ordered SnS0.5Se1.5 [P-1], nanosheet, 2 layers thick | r2SCAN+D3(BJ) | calculated direct band gap: 1.071 eV
Hf6TeS [I222] | optPBE-vdW | atomic volume: 21 Å^3/atom
Ba2SiSe2S3 [Cm] | DFT-r2SCAN (remark: doubtful: the cell and its end members may not have kept one structure) | alloy formation enthalpy from the Cm parent compounds Ba2SiSe5 and Ba2SiS5: -24.11 meV/atom
B2 VRu [Pm-3m], Cr substituting for V, 25% Cr | PBEsol+DMFT | maximum long-time d-shell magnetic moment in the paramagnetic phase: 2.534 Bohr magnetons | max. d-shell μ_inst: 3.055 Bohr magnetons
ordered Hf0.5Zr0.25Ti0.25N (11-20) [P3m1], film 7.7 angstroms in thickness | rev-vdW-DF2 | E_vac − E_F: 4.0 eV
SnHf4S3Se7 [P3m1], Nb incorporated on the Hf sublattice (site 2 of 4), 1 in every 12 substituted | rVV10 (remark: doubtful: the moment doesn't fit the electron count, so bands are partly filled on this k-mesh) | cell spin magnetic moment: 0.625 Bohr magnetons | highest spin moment of any atom: 0.387 Bohr magnetons
ordered Sr0.5Ca0.5Bi3 [P4/mmm], Ge incorporated on the Bi sublattice (next to 8 Bi and 4 Sr), 1 in every 24 substituted | LAK (remark: doubtful) | D(E) averaged from about 0.4 eV below to about 0.4 eV above E_F: 0.479 states/eV per atom
Zr3Hf2ScN6 (010) [C2/m], film 4.8 angstroms in thickness | DFT-PBEsol | D(E) averaged from about 0.2 eV below to about 0.2 eV above E_F: 0.549 states/eV per atom
Cu2Al3 [P-3m1] | LDA (VWN) | D(E) averaged from about 0.4 eV below to about 0.4 eV above E_F: 0.267 states/eV per atom
GaIn2Te2Se [I4mm], neutral Te monovacancy (next to 4 Ga and 2 In), 30-atom cell, μ_i = μ_i(pure element) | DFT-PBEsol | ΔE_f: 1.0 eV
CdGePAs (010) [Cc], film 12.4 angstroms in thickness | DFT-HSE06 | average nearest-neighbour interatomic distance: 2.413 angstrom | extent of the slab's atomic coordinates along the surface normal: 11.40 angstrom | minimum nearest-neighbour distance: 2.299 angstrom
In3Ni2 [P-3m1], Ti incorporated on the In sublattice (11-fold site), 1 in every 18 substituted | DFT-HSE06 | D(E) averaged from about 0.4 eV below to about 0.4 eV above E_F: 0.284 states/eV per atom
ordered Ta0.5Nb0.5Ru3 [I4/mmm] | MS0 | D(E) averaged from about 0.4 eV below to about 0.4 eV above E_F: 1.061 states/eV per atom
Sr2Au3Ga4Bi [P-4m2] | optB88-vdW | D(E) averaged from about 0.4 eV below to about 0.4 eV above E_F: 0.386 states/eV per atom
SnAu2Lu2 (100) [P42/mnm], film 11.6 angstroms in thickness | DFT-r2SCAN | D(E) averaged from about 0.2 eV below to about 0.2 eV above E_F: 0.561 states/eV per atom
HfTi2Se [Cmcm], (110) surface, 9.9 Å film | HISS | calculated electronic band gap: 0.0 eV
CsICl6 (11-20) [R-3m], film 20.0 angstroms in thickness | DFT-r2SCAN | CBM depth below vacuum: 5.1 eV
BaSrRu2O6 [I-42m], (100) surface, 5.6 Å film | DFT-PBEsol | calculated electronic band gap: 0.0 eV
BaAu4Bi [F-43m], Sr substituting for Ba, 25% Sr | DFT-HSE06 | D(E) averaged from about 0.4 eV below to about 0.4 eV above E_F: 0.259 states/eV per atom
La2STe2 [Cmc21], Bi incorporated on the Te sublattice (10-fold site), 1 in every 12 substituted | DFT-PBEsol | energy of substitution: 2.1 eV
VCs2Cl4Br2 [I4/mmm] | DFT-PBEsol | transverse acoustic velocity v_T in polycrystalline form: 1.234 km s⁻¹ | θ_D from elastic constants: 131.8 K
tungsten dinitride (10-11) [P6422], film 15.8 angstroms in thickness | DFT-PBEsol | ionization energy: 5.2 eV
NaCl-type magnesium telluride | DFT-PBEsol | E_onset (α = 10 μm⁻¹): 2.458 eV | power reflection coefficient at 589 nm: 33.37 % | refractive index n (λ = 589 nm): 3.735 | k (589 nm): 0.018 | refractive index n (λ = 193 nm): 1.112 | k (193 nm): 2.678
Ca2Ag3In2 [C2/m], (100) surface, 15.3 Å film | rMS-RPBEl | D(E) averaged from about 0.2 eV below to about 0.2 eV above E_F: 0.559 states/eV per atom
CdAg2SiS2Se2 [C2], Ca incorporated on the Ag sublattice, 1 in every 8 substituted | DFT-r2SCAN | a: 13.05 angstrom | cell parameter along the b axis: 5.775 angstrom | unit-cell parameter c: 5.745 angstrom | average distance from the impurity site to the 4 nearest atoms: 2.765 angstrom | ΔV/V (per-atom volumes): 2.664 %
ordered Cd0.5Zn0.5Te [R3m] | DFT-HSE06 | calculated widest DOS gap near the Fermi level E_F: 1.742 eV | calculated electronic gap between occupied and empty levels: 1.742 eV
GaPt2Ti3 [P4/mmm] | DFT-PBEsol | D(E) averaged from about 0.4 eV below to about 0.4 eV above E_F: 0.908 states/eV per atom
HfZr5Al2N2 [Amm2] | DFT-PBEsol | E_f: -1.1 eV/atom
ordered MgAl0.5Ga1.5O4 [Cm] | EV93 | hole eff. mass (directional harmonic avg.): 2.350 m_e
TaHfN (100) [P4/nmm], film 6.5 angstroms in thickness | MACE-MPA-0 (machine-learned potential) | surface energy per unit area: 2.2 J/m2
InHg2CuSe4 (010) [Cm], film 8.4 angstroms in thickness | PBEsol+D3 | ionization energy: 4.9 eV
TaYN2 [Pnma], La incorporated on the Y sublattice, 1 in every 8 substituted | HSE03 | D(E) averaged from about 0.4 eV below to about 0.4 eV above E_F: 0.165 states/eV per atom